A Cl atom (in Cl3W; bonded to W) of reacted WCl5 (split into Cl3W (on Ru) and 2 × Cl (on Ru)) on bare Ru(0001) (coverage 0.99 per nm²) was studied in r2SCAN on r2SCAN+rVV10 geometries (remark: other products may be lower), where its Bader charge of Cl (ground state) equals -0.53 e, its Bader charge of Cl (with the core hole, counting its charge) equals 0.02 e and its adsorbate's gain of Bader electrons with the core hole (which overstates the charge transfer) equals 0.89. Within HSE06-D3(BJ)//r2SCAN+rVV10, the reaction PH3(g) → PH2* + H* (dissociative adsorption) at two neighbouring rebonded atoms at a step's foot (bare Si and bare Si) on otherwise H-terminated Si(001)-(2×1) with rebonded SB steps (4.73 nm² surface cell) (remark: r2SCAN+rVV10 missed its lab check on barriers) is found to have an activation barrier (from the adsorbed state) of 0.06 eV, a transition-state energy (relative to the separated reactants) of -1.07 eV and a reverse barrier of 1.62 eV. the palladium–hafnium neutral-atom pair in isolation (lowest-lying state found, classical elastic scattering, repulsive part of the interaction, Pd initially at rest, vs. Hf lab kinetic energy) was studied in scalar-relativistic r2SCAN (remark: not checked against measurements), where its nuclear stopping cross section (at 268 eV) equals 602 eV Å², its nuclear stopping cross section (at 803 eV) equals 1210 eV Å², its nuclear stopping cross section (at 2677 eV) equals 2420 eV Å² and its nuclear stopping cross section (at 8032 eV) equals 4120 eV Å². Shear displacement of 1/2[1-10] across the (111) slip plane in indium phosphide (F-43m) (cut between bilayers, i.e. shuffle set) was studied in r2SCAN (remark: not checked against measurements), where its unstable stacking fault energy (relaxed only along the normal) equals 1016 mJ/m², its fraction of the slip at the energy's maximum (relaxed only along the normal) equals 0.5 and its greatest restoring stress (relaxed only along the normal) equals 8.16 GPa. A Ga atom (bonded to 4 O; 3.08 Å from the defect) at an O vacancy (charge 0; the missing O was bonded to 1 In and 2 Ga; nearest metals Ga at 1.6 Å, In at 2.2 Å, Ga at 3.1 Å, Ga at 3.7 Å and In at 3.8 Å) in amorphous In-Ga oxide (In:Ga = 1:1) was studied in r2SCAN (remark: not checked against measurements; a learned potential made the glass; with the core hole its sign may differ), where its initial-state Ga 1s binding-energy shift (relative to its element's mean in the defect-free film) equals 0.17 eV and its initial-state Ga 1s binding-energy shift (relative to the same atom without the defect) equals 0.34 eV. Si-terminated PtSi(011) slab (axes b < a < c) carrying adsorbed PtF6 was studied in r2SCAN+rVV10//rev-vdW-DF2 (remark: the same calculation in rev-vdW-DF2 missed its lab check on binding energies; some starts fell apart, so it may be short-lived), where its harmonic free energy of adsorption at 10 Pa (200 °C) equals -5.97 eV, its harmonic free energy of adsorption at 10 Pa (300 °C) equals -5.71 eV and its harmonic free energy of adsorption at 10 Pa (400 °C) equals -5.46 eV. the gas-phase dissociative electron attachment e⁻ + WF4(OH) → WF4 + OH⁻ was studied in B2GP-PLYP-D3(BJ)//ωB97X-D3(BJ) (remark: not checked against measurements), where its thermochemical threshold energy at 0 K equals 2.27 eV. Y2CuGe6 (Amm2) (r2SCAN structure, axes b < a < c) was studied in r2SCAN + SOC, where its product ρλ of resistivity and mean free path (constant mean free path, along a) equals 22.0 ×10⁻¹⁶ Ω m², its product ρλ of resistivity and mean free path (constant mean free path, along b) equals 20.5 ×10⁻¹⁶ Ω m², its product ρλ of resistivity and mean free path (constant mean free path, along c) equals 37.1 ×10⁻¹⁶ Ω m² and its product ρλ of resistivity and mean free path (constant mean free path, from the conductivity's mean over directions) equals 24.8 ×10⁻¹⁶ Ω m². the metathesis reaction WCl6 + AlH(CH3)2 → WHCl5 + Al(CH3)2Cl in the gas phase was studied in transition-state theory with Eckart tunneling on r2SCAN-D4//ωB97X-D3(BJ) (remark: not checked against measurements), where its log10 of the rate constant in cm³ molecule⁻¹ s⁻¹ (100 °C, high-pressure limit) equals -16.8, its log10 of the rate constant in cm³ molecule⁻¹ s⁻¹ (200 °C, high-pressure limit) equals -16.2, its log10 of the rate constant in cm³ molecule⁻¹ s⁻¹ (300 °C, high-pressure limit) equals -15.7 and its log10 of the rate constant in cm³ molecule⁻¹ s⁻¹ (400 °C, high-pressure limit) equals -15.4. nitrogen vacancy near the interface of silicon (111) with Si3N4 (a-Si3N4, 2.9 Å from interface 2, 3-Si-bonded site, EF at Si VBM, chemical potential from the N2 molecule) was studied in HISS (remark: one site in one model; includes a wider rearrangement of the stack; not checked against measurements), where its formation energy (charge -1) equals 3.16 eV. An In atom (bonded to 5 O; 3.10 Å from the defect) at interstitial H (charge -1; as H on metal; nearest metals In at 1.8 Å, Ga at 2.8 Å, In at 3.1 Å, In at 3.1 Å and Zn at 3.2 Å) in reduced-density amorphous InGaZnO4 (ρ = 4.75 g cm⁻³) was studied in r2SCAN (remark: not checked against measurements; a learned potential made the glass; usually not the lowest form at this charge; without the cell's charged background, about 0.2 eV higher per unit of positive charge; with the core hole its sign may differ), where its initial-state In 1s binding-energy shift (relative to its element's mean in the defect-free film) equals -0.63 eV and its initial-state In 1s binding-energy shift (relative to the same atom without the defect) equals -0.23 eV. Within PBEsol ΔSCF on r2SCAN+rVV10 geometries, a C atom (in C2F3O2, which has no bond to the surface; bonded to 2 O and C) of reacted CF3COOH (split into C2F3O2 (with no bond to the surface) and H (on N)) on β-Si3N4(0001) with 6.0 NH2 and 6.0 NH per nm² (coverage 0.67 per nm²) (remark: not checked against measurements; other products may be lower; less sure, as electrons probably drifted into a level that the hole pulls down) is found to have a core-level C 1s binding-energy shift (relative to C bonded to 2 O and C in gaseous CF3COOH) of -4.01 eV. Within PBEsol, antipolar o-ZrO2 (Pbca) with 6.25% Gd cation substitution compensated by 1.56% vacancies on the O sublattice (epitaxial constraint: polar phase (111), biaxial strain +2%, orientation of lowest energy for this phase, 1 SQS, Zr30Gd2O63) (remark: not checked against measurements) is found to have an energy relative to the polar Pca21 film of -3.7 meV per formula unit. an In atom inserted into amorphous Al3O3N (in the 0 charge state, mean over the most stable site of each cell) was studied in HSE06 on r2SCAN geometries (remark: not checked against measurements; a learned potential made the glass; charge or spin leaves the guest in some cells; an electronic state is unsure), where its solution energy (against a free In atom) equals 1.47 eV. the water-solvated [Zn(HPO4)(H2O)5] complex (octahedral, singlet, ligand bound by 1 phosphoryl O, protonated at phosphoryl O; ligand, in any protonation state: phosphate) was studied in ωB97M-V/SMD//B3LYP-D4 with no outer waters, where its HOMO energy equals -9.653 eV, its LUMO energy (may be a diffuse state) equals 0.449 eV, its continuum solvation energy equals -317.3 kJ/mol and its dipole moment equals 24.48 D. Al(CH3)F2 adsorbed on Mo(321) was studied in rev-vdW-DF2, where its zero-point energy change on adsorption equals 0 eV, its net Bader charge on the adsorbate equals -0.47 e, its work function change on adsorption (one adsorbate per 1.11 nm²) equals 0.23 eV and its highest harmonic wavenumber of the adsorbate equals 2993 cm-1. Within r2SCAN + a Boltzmann size-effect model, HfIr3 (Pm-3m) ((001) surface orientation, [100] transport direction, no grain boundaries, purely diffuse surface scattering) (remark: not checked against measurements; its bulk resistivity comes from a calculation that missed its lab check) is found to have a thin-film resistivity at 295 K (5 nm thick) of 19.8 μΩ cm, a thin-film resistivity at 295 K (10 nm thick) of 15.3 μΩ cm and a thin-film resistivity at 295 K (20 nm thick) of 12.9 μΩ cm. Within LAK on r2SCAN geometries, Ge:As (Fd-3m, [As] = 2.0×10²⁰ cm⁻³, 0.463% of Ge sites) (periodic dopants in the neutral charge state, undoped r2SCAN lattice vectors, spin-orbit effects omitted, bottom of the conduction band taken at L) (remark: the same calculation in HSE06 missed its lab check) is found to have a rise of the absorption edge (undoped host with as many electrons in rigid bands) of 0.170 eV, an optical effective mass (undoped host with as many electrons in rigid bands) of 0.152 m_e and a unscreened plasma energy (undoped host with as many electrons in rigid bands) of 1.36 eV. Within r2SCAN on HSE06 geometries, a vacancy of C next to a vacancy of Si in 4H-SiC (P63mc) (4H polytype, charge -3, spin 1/2, on the hexagonal site of C and the quasi-cubic site of Si, about Cs symmetry, nucleus: Si with 4 C at 1.87 to 1.89 Å, 3.03 Å from the atom with the most spin) is found to have a net spin on the atom (in its Voronoi cell) of 0.017 electrons. Within PBEsol ΔSCF on r2SCAN geometries, an Al atom (bonded to 1 O at 1.83 Å and 8 Ti at 2.67 to 3.16 Å; bonded to the added O; 4.1 Å into the electrode from the electrode's outer plane) at interstitial O (4.1 Å into the electrode from the electrode's outer plane) in a stack of metal-insulator-metal stack (monoclinic HfO2(001), Ti3AlC(001) electrodes) (remark: atoms' shifts narrowly missed their lab check; one small model of the interface; the stack's own moments are left out; the frozen core made Al's shifts 12% off in test molecules) is found to have a core-level Al 2p binding-energy shift (relative to the mean line inside the electrode without the defect) of 0.42 eV, an initial-state part of the Al 2p shift (relative to the mean line inside the electrode without the defect) of 0.31 eV and a final-state (screening) part of the Al 2p shift (relative to the mean line inside the electrode without the defect) of 0.11 eV. O2_ads on copper (111) was studied in rev-vdW-DF2 (remark: this method missed its lab check), where its adsorption energy (negative if bound) equals -0.99 eV and its formation energy (against H2O(g) and H2(g)) equals 3.86 eV. Within r2SCAN, the bound F–vacancy pair, with the vacancy on the N site, in TiAlN2 (I4_1/amd) (F next to 3 Al and 3 Ti, including the vacancy's formation, F taken from HF with release of H2, removed N referred to the pure element) (remark: not checked against measurements) is found to have a solution energy (without zero-point energy) of 3.01 eV and a solution energy (with zero-point energy) of 2.95 eV. the transformation of HCl plus Ge(OH)3(NH2) into NH3 plus GeCl(OH)3 under aqueous conditions (undissociated species, c = 1 mol/L, pure H2O as implicit solvent only) was studied in ωB97M-V/C-PCM//B3LYP-D4 (remark: checked against only a few measurements), where its Gibbs energy of reaction at 25 °C equals -48.3 kJ/mol. C-doped Ge (Fd-3m, 3.12 at.% substitutional C, 1.4×10²¹ cm⁻³) (periodic dopants in the neutral charge state, undoped r2SCAN lattice vectors, spin-orbit effects omitted, bottom of the conduction band taken at L) was studied in TASK on r2SCAN geometries (remark: not checked against measurements), where its shift of the valence band edge on doping (aligned at the host's cores) equals -0.046 eV, its spectral weight kept by the valence band edge equals 93 %, its share of the valence band edge on C equals 2.6 %, its shift of the conduction band edge on doping (aligned at the host's cores) equals -0.197 eV, its spectral weight kept by the conduction band edge equals 89 % and its share of the conduction band edge on C equals 2.7 %. the acetylacetonate detachment step on Al–Ir-terminated IrAl(110) (Al(CH3CH(CH2)CH3)2(acac)* → Al(CH3CH(CH2)CH3)2* + acac*) (acac: acetylacetonate) was studied in rev-vdW-DF2 (remark: this method missed its lab check; an earlier saddle may be higher; no saddle, and the path may rise further), where its energy of the proposed path's top above the adsorbed reactant equals 0.42 eV and its energy of the proposed path's top relative to the gas-phase reactant equals -1.52 eV. one Br atom replacing one Si atom 1.4 Å under the Si-terminated (111) face of NiSi2 (Br displaced from the lattice site after relaxation) was studied in RPBE on rescaled rev-vdW-DF2 geometries (remark: the same calculation in rev-vdW-DF2 missed its lab check on pure metals; metastable, as the impurity lies over 1 eV lower away from the site), where its substitution energy (Br taken from gaseous HBr minus ½ H2, Si returned to solid Si) equals 3.46 eV and its segregation energy (from the like site 4.6 Å deep, negative if this site is favored) equals -0.25 eV. electron-impact production of O⁺ from gaseous CrO with neutral Cr and 2 free electrons in the final state was studied in PBE0-D3(BJ)//ωB97X-D3(BJ) (remark: not checked against measurements), where its thermochemical threshold energy at 0 K equals 17.96 eV. Within HSE06 on r2SCAN geometries, a Ga atom (bonded to 4 O at 1.78 to 1.87 Å) in amorphous In-Ga-Zn oxide (In:Ga:Zn = 1:1:4) (defect-free, quenched sample 4) (remark: such values missed their lab check; a learned potential made the glass) is found to have a quadrupole coupling C_Q of ⁷¹Ga of -17.7 MHz. Within r2SCAN, an O atom (bonded to 3 Ga; 2.55 Å from the defect) at an O vacancy holding one H (charge -1; as H on metal; the missing O was bonded to 3 Ga; nearest metals Ga at 1.6 Å, Ga at 1.8 Å, Ga at 2.1 Å, Ga at 3.4 Å and Ga at 3.4 Å) in Ga-Zn-O in the amorphous phase (Ga:Zn at. ratio 5:1) (remark: not checked against measurements; a learned potential made the glass; metals trap two of the electrons, and in HSE06 such forms are almost never as stable as charge +1; without the cell's charged background, about 0.2 eV higher per unit of positive charge; with the core hole its sign may differ) is found to have an initial-state O 1s binding-energy shift (relative to its element's mean in the defect-free film) of 0.05 eV and an initial-state O 1s binding-energy shift (relative to the same atom without the defect) of 0.08 eV. One CO molecule in amorphous SiO2 of ordinary density, built by bond switching (at one cell's bottleneck, in a ring of 7 Si and 7 O atoms, centred 2.36 Å from the nearest atom of the undisturbed glass, closest contact C to O 2.57 Å) was studied in r2SCAN+rVV10 (remark: not checked against measurements; the glass is a bond-switching model), where its barrier to permeation (highest point of the easiest path through the glass, relative to the free gas) equals 0.41 eV, its barrier to diffusion (highest point of the easiest path through the glass, relative to the lowest site) equals 0.72 eV and its zero-point correction to the barrier to permeation equals 0.05 eV. Within HSE06 on r2SCAN geometries, an O atom (bonded to 3 In; 2.67 Å from the defect) at interstitial H (charge +1; as a hydroxyl; nearest metals In at 2.6 Å, In at 2.6 Å, In at 2.8 Å, In at 2.9 Å and In at 3.1 Å) in non-crystalline In–Ga–Zn oxide with [In]:[Ga]:[Zn] = 3:1:1 (remark: such values missed their lab check; a learned potential made the glass) is found to have a quadrupole coupling C_Q of ¹⁷O of 5.18 MHz. Within harmonic transition-state theory on optB88-vdW//rev-vdW-DF2, the reaction Ni(acac)* → Ni(CH3C(O)CHC(CH2)O)* + H* on Ni/Si-terminated NiSi(010) (axes b < a < c) (acac: acetylacetonate) (remark: the same calculation in rev-vdW-DF2 missed its lab check on barriers) is found to have a log10 of the forward rate constant in s⁻¹ (200 °C) of 5.8, a log10 of the forward rate constant in s⁻¹ (300 °C) of 7.2, a log10 of the forward rate constant in s⁻¹ (400 °C) of 8.2 and a log10 of the backward rate constant in s⁻¹ (300 °C, per site at unit coverages) of 2.2.